First-principles data

| crystal | symmetry | system | method | remark | D(E) averaged from about 0.4 eV below to about 0.4 eV above E_F [states/eV per atom] |
|---|---|---|---|---|---|
| fcc Pt | - | Pd_Pt center, on 1 of 27 sublattice sites | r2SCAN meta-GGA | - | 1.446 |
| CoNi2Si6 | #164 | Mn_Co center, on 1 of 4 sublattice sites | DFT (PBE) | doubtful | 0.258 |
| Hf2Si2PI | #99 | - | DFT (PBEsol) | - | 0.257 |
| Ti2HfCN2 | #164 | - | r2SCAN meta-GGA | - | 0.314 |
| LuN | #139 | Hf_Lu center, doped with 25% hafnium and biaxially strained by -0.8% in the (001) plane | r2SCAN meta-GGA | doubtful | 0.133 |
| W2MoGeSi5 | #107 | V_Si⁰ center (site 2 of 5), 36-atom supercell | r2SCAN meta-GGA | - | 0.265 |
| RuNiAgAl2 | #107 | Al_Ag⁰ center, 25-atom supercell | r2SCAN meta-GGA | - | 0.412 |
| PbGe3 | #186 | Ga_Pb center, on 1 of 8 sublattice sites | DFT (PBE) | doubtful | 0.139 |
| Ba2HfNbO6 | P4/mmm | neutral O interstitial, 30-atom cell | DFT-LDA | - | 0.065 |
| SrCa3Mg8 | #156 | - | DFT (PBEsol) | - | 0.697 |
| WTaS3Se | P3m1 | neutral W vacancy, 24-atom cell | r2SCAN+rVV10 | - | 0.577 |
| SrCu2O3 | Cmmm | neutral Li interstitial, 36-atom cell | r2SCAN meta-GGA | - | 0.303 |